First-principles data

formula	symmetry	system	method	E_strained − E_unstrained [meV/atom]	mean in-plane stress (negative in compression) [GPa]
PdPt₃Si₂	Amm2	under biaxial strain of -2% in the (010) plane	MACE-MPA-0 (machine-learned potential)	6.108	-3.446